PBE+D3 run on MgSO4 (Cmcm), Cu substituting for Mg, 25% Cu finished: net spin moment of the cell = 1 μB, largest spin moment on one atom = 0.795 μB
DFT (PBE) run on tetragonal Ti5CN4 (#87), Mn(Ti) (next to 2 C and 4 N), 6.67% Mn finished: density of states within about 0.4 eV of the Fermi level = 0.445 states/eV per atom, spin polarisation near the Fermi level = 5.35 %, net spin moment of the cell = 2.184 μB, largest spin moment on one atom = 2.222 μB
rSCAN run on trigonal Sn2Si6C7Ge (#156), P(C) (site 5 of 7), 14.3% P (remark: doubtful) finished: density of states within about 0.4 eV of the Fermi level = 0.188 states/eV per atom
DFT (PBEsol) run on hexagonal WRh3 (#194), (0001) surface, 6.6 Å film finished: density of states within about 0.2 eV of the Fermi level = 1.447 states/eV per atom
PET-OMat-S (machine-learned potential) run on Li5TlIn (R3m), (11-20) surface, 9.1 Å film finished: surface energy = 0.60 J/m2
r2SCAN+rVV10 run on tetragonal YOH (#129) finished: calculated band gap = 2.44 eV; vs observed: YOH (fcc): optical gap = 3.6 eV (film, direct allowed transitions, approximate value)
DFT (PBEsol) run on orthorhombic AgAl3 (#65) finished: density of states within about 0.4 eV of the Fermi level = 0.360 states/eV per atom
DFT (PBE) run on AuCuO (Cmme), neutral O vacancy, 24-atom cell, from the pure elements (remark: doubtful) finished: defect formation energy = 0.95 eV
HSE06 hybrid DFT run on Y2ScGaN4 (R3m), (11-20) surface, 8.2 Å film finished: ionization energy = 3.54 eV
DFT (PBEsol) run on rock-salt zirconium(III) nitride, (1 1 0) surface, 4.8 Å film finished: density of states within about 0.2 eV of the Fermi level = 0.594 states/eV per atom
PET-OMat-S (machine-learned potential) run on SnGeSb2Te5 (Cm) finished: lowest optical phonon at the zone centre (negative if imaginary) = -61.92 cm⁻¹
SevenNet-l3i5 (machine-learned potential) run on collapsed tetragonal CaFe2As2 (I4/mmm), (101) surface, 7.3 Å film finished: surface energy = 0.92 J/m2
PBE+D3(BJ) run on trigonal Mo4S4SeTe3 (#156), Cl(S) (site 3 of 4), 8.33% Cl finished: lattice constant a = 3.291 Å, lattice constant c = 25.56 Å, mean distance from the doped site to its 3 nearest neighbours = 2.509 Å, change in volume per atom = 0.051 %
DFT (PBEsol) run on orthorhombic zirconium orthogermanate (#31) finished: energy of formation = -2.49 eV/atom
r2SCAN+D3(BJ) run on trigonal NaCuCl2 (#156), (11-20) surface, 6.1 Å film finished: surface energy = 0.16 J/m2
DFT (PBE) run on monoclinic Sn3SiGe4 (#8) finished: lattice constant a = 15.76 Å, lattice constant b = 4.295 Å, lattice constant c = 7.431 Å
DFT (PBE) run on elemental ruthenium, (001) thin film, about 9 Å thick, with Ni for the outermost Ru finished: work function = 4.71 eV
PET-OMat-S (machine-learned potential) run on trigonal Hf2CrN3 (#164) finished: elastic constant C44 = 167.6 GPa, Poisson's ratio (Hill average) = 0.257
DFT (PBE) run on cubic AgPdAl2 (#225), V(Ag)⁰, 32-atom cell, from the pure elements (remark: doubtful) finished: defect formation energy = -0.11 eV
DFT (PBEsol) run on monoclinic NaLaScNbO6 (#12), Ca(La), 1 in 4 (remark: doubtful: the cells may differ in a second way, such as a distortion that only some of them made, so their differences needn't come from the stated change) finished: substitution energy = 3.85 eV
DFT (PBE) run on hexagonal Mo3CrN4 (#187), (11-20) surface, 7.0 Å film (remark: doubtful) finished: work function = 4.24 eV
DFT (PBEsol) run on orthorhombic TiTaAl6 (#65), V(Ti)⁰, 32-atom cell finished: density of states within about 0.4 eV of the Fermi level = 0.300 states/eV per atom
r2SCAN meta-GGA run on trigonal Ga6PN5 (#157) finished: hole mass (harmonic mean over directions) = 0.435 m_e, shear modulus (Hill average) = 97.82 GPa, Young's modulus (Hill average) = 245.7 GPa, highest zone-centre vibration of the computed cell = 660.7 cm⁻¹, energy of mixing from GaN and GaP in the P63mc structure = 116.7 meV/atom, Poisson's ratio (Hill average) = 0.256
HSE06@PBE run on tetragonal BaO2 (I4/mmm), (110) surface, 10.7 Å film (remark: doubtful: the cell, or its vacuum, may be too small for this result) finished: calculated band gap = 3.72 eV